Simulation summary

- amorphous SiO2 with 4.1×10¹⁴ OH/cm², reaction Ru(tmm)(CO)3 → Ru(tmm)(CO)2* + CO (Ru(tmm)(CO)3 = tricarbonyl(trimethylenemethane)ruthenium) at a full inhibitor layer of (tert-butyl)(dimethylamino)dimethylsilane (bound by SiMe2(tBu)(NMe2) + H* → SiC6H15* + C2H7N; 2.1 per nm²), surface cell area 1.45 nm²: r2SCAN+rVV10 (remark: not checked against measurements; one patch of a glass that a learned potential made; the slab has a lower form) ΔE_rxn (separated reactants → adsorbed products) 1.56 eV, reaction energy from the separated reactants to the separated products 1.43 eV
- 4H-silicon carbide, P_Si-V_Si associate, 4H polytype, charge -3, on the Si site with 4 C at 1.88 to 1.89 Å and the Si site with 4 C at 1.89 to 1.90 Å, atom: P with 4 C at 1.69 to 1.85 Å, part of the defect: r2SCAN ΔSCF (remark: such values missed their lab check, which had only other elements) P 2p BE shift referenced to the phosphorus-on-silicon defect with charge +1 -2.00 eV, initial-state contribution to the P 2p core-level shift relative to substitutional P on the Si site in charge state +1 -1.99 eV, final-state screening term in ΔE_B(P 2p) relative to P_Si(q = +1) -0.01 eV
- gaseous Pd(CO)2, name: dicarbonylpalladium: binary-encounter-Bethe (BEB) theory on Hartree-Fock orbitals with an ωB97M-V threshold (remark: not checked against measurements; Hartree-Fock's electronic state may differ from DFT's) peak electron-impact total ionization cross section (TICS) 10.8 Å², electron energy at the peak of the ionisation cross section 92 eV
- the reaction Rh(C2H4)* → Rh* + C2H4* on Rh(111): harmonic transition-state theory on optB88-vdW//rev-vdW-DF2 (remark: the same calculation in rev-vdW-DF2 missed its lab check on barriers) log10 of the forward rate constant in s⁻¹ at 200 °C 6.8, log10 of the forward rate constant in s⁻¹ at 300 °C 7.7, log10 of the forward rate constant in s⁻¹ at 400 °C 8.3, log10 of the site-normalized backward rate constant in s⁻¹ at unit coverages, 300 °C 10.8
- added Cd atom in a-SiCN:H (H content 39 at.%), charge 0 e, most stable site in each amorphous cell, cell-averaged: PBEsol on r2SCAN geometries (remark: not checked against measurements; the glass is a bond-switching model) solution energy with respect to elemental bulk Cd 1.03 eV, E_sol (ref. free Cd atom) -0.16 eV
- Si dangling bond back-bonded to three C atoms near the interface of SiO2 on the polar faces of 4H-SiC (model 3), 0.6 Å into the 4H-SiC from interface 1, the Si face, (0001), of 4H-SiC against SiO2, total charge 0, reaction: Si• + H2 → Si-H + H: HSE (remark: one path at one site in one model; the released atom ends up bonded, not free; this method missed its lab check) transition-state energy relative to the isolated neutral dangling bond and gas-phase H2 0.69 eV, ΔE_FS vs. DB⁰ + H2(g) -1.52 eV, reaction energy referenced to isolated reactants, with the products fully separated 0.66 eV
- gas-phase dissociative electron attachment e⁻ + BH2(iPr) → BH(iPr)⁻ + H: ωB97M-V//ωB97X-D3(BJ) (remark: not checked against measurements; a ground state's spin is unsure) thermodynamic energy threshold E_thr at 0 K 4.26 eV
- rock salt Ga0.75Sc0.25N with B on 12.5% of the cation sites, stress-free, one quasi-random Ga30Sc12B6N48 cell: r2SCAN+rVV10 (remark: not checked against measurements) a 4.311 angstrom
- a C dangling bond (backed by three Si) near the interface of Al2O3 on 4H-SiC(0001), 1.0 Å into the 4H-SiC from interface 2, the C face, (000-1), of 4H-SiC against Al2O3: HSE (remark: one site in one model; this method failed its lab check) fixed-geometry 0 → -1 level above the valence-band edge of 4H-SiC 2.06 eV, energy gained by relaxing the defect in charge state -1 from the geometry of charge state 0 0.66 eV, fixed-geometry -1 → 0 level above the valence-band edge of 4H-SiC 0.73 eV, energy gained by relaxing the defect in charge state 0 from the geometry of charge state -1 0.66 eV, offset ΔQ of the potential energy minima in the configuration coordinate diagram, 0/-1 1.5 amu^½ Å
- CoSi2 (cobalt disilicide) (Fm-3m), free-standing 0.44 nm thick (100) film, 3 atomic layers thick, Si-terminated top and bottom, current in the [001] direction at 300 K: r²SCAN (remark: not checked against measurements) ballistic conductance per unit width 7.78 G₀/nm, ballistic conductance normalised to cross-sectional area 1.36 ×10¹⁵ S/m², ballistic conductance per area normalized to the bulk value 1.72, relative conductivity σ/σ_bulk (constant-τ approximation, same τ for both) 1.78
- amorphous ternary oxide containing indium and zinc in a mole ratio of 2 to 1, O atom (bonded to 4 In at 2.09 to 2.17 Å), melt-quench model no. 2, without defects: r2SCAN with semicore states (remark: such values missed their lab check; a learned potential made the glass) ¹⁷O quadrupole coupling C_Q (eQV_zz/h) 0.75 MHz
- pristine Pt(111), butylphosphonic acid adsorbed, surface cell area 1.07 nm²: transition-state theory on optB88-vdW//r2SCAN+rVV10 (remark: not checked against measurements; its electronic state is in doubt) Arrhenius E_des for intact molecular desorption at 250 °C 1.39 eV, log10 k_des (k_des in s⁻¹) for desorption of the intact molecule at 150 °C 2.5, log10 k_des (k_des in s⁻¹) for desorption of the intact molecule at 250 °C 5.7, log10 k_des (k_des in s⁻¹) for desorption of the intact molecule at 350 °C 7.9, log10 k_des (k_des in s⁻¹) for desorption of the intact molecule at 450 °C 9.4